Computed values

When a two-dimensional (2D) nanosheet of triclinic CuS₂C₂O₆F₆ in P1̄ (1 layer) is calculated with HISS, the ionization potential is 9.41 eV.

When monoclinic Cs₂In₂As₂O(010) surface in C2/m (10.8 Å film) is calculated with r²SCAN, the ionization potential is 3.90 eV.

When the (010) surface of BaTeI in Immm (16.2 Å film) is calculated with HSE, the ionization potential is 5.23 eV.

We ran GGA-PBEsol on monoclinic Ag₂HgSnS₃Te(010) surface in Cm (16.3 Å film) and found that its ionization potential is 5.75 eV.

We ran vdW-DF-cx on monoclinic MgCd₄Se₅(010) surface in Cm (8.6 Å film) and found that its ionization potential is 5.87 eV.

We ran GGA-PBEsol on hexagonal CsScS₂(112̄0) surface in P6₃/mmc (7.7 Å film) and found that its ionization potential is 4.23 eV.

When a two-dimensional (2D) nanosheet of trigonal In₂TeSe in P3̄m1 (2 layers) is calculated with rMS-RPBEl, the ionization potential is 5.44 eV.

When the (11-20) surface of La2CoMnO6 in R-3 (10.9 Å film) is calculated with r2SCAN+rVV10, the ionization potential is 5.00 eV.

When the (110) surface of rock-salt ZnO in Fm-3m (6.0 Å film) is calculated with GGA-PBEsol, the ionization potential is 5.26 eV. When ZnO (P63mc) is measured, the ionisation energy is 7.82 eV (photoemission threshold).

When a two-dimensional (2D) nanosheet of monoclinic PbCdI₄ in C2/m (1 layer) is calculated with SCAN+rVV10, the ionization potential is 6.44 eV.

When rhombohedral PbSnPo₂(112̄0) surface in R3̄m (4.6 Å film) is calculated with HSE, the ionization potential is 4.57 eV.

We ran r2SCAN+rVV10 on a two-dimensional (2D) nanosheet of monoclinic Sn₄Ge₄Se₅Te₃ in Pm (2 layers) (remark: doubtful) and found that its ionization potential is 4.29 eV.

When trigonal Li₂Nb₂Se₃S(112̄0) surface in P3m1 (5.2 Å film) is calculated with r2SCAN+D3(BJ)-ATM, the ionization potential is 4.63 eV.

We ran r²SCAN on tetragonal CaAg₂SnS₄(100) surface in I4̄2m (9.2 Å film) and found that its ionization potential is 5.79 eV.

We ran TASK on a sheet of Na2PdCl6 in R-3 (3 layers) and found that its ionization potential is 8.24 eV.

We ran MS-B86bl on a two-dimensional (2D) nanosheet of monoclinic SnPt₃S₂Se₆ in Pm (1 layer) (remark: doubtful) and found that its ionization potential is 5.55 eV.